HSE06 gives near-interfacial V_O defect with one Cl atom added, a-HfO2 on a-SiO2 (at a depth of 2.7 Å in amorphous HfO2 from interface 1) (remark: one site in one model; this method missed its lab check) an isotropic 177Hf hyperfine parameter at the most spin-polarized atom in charge state -2 of 120.2 MHz.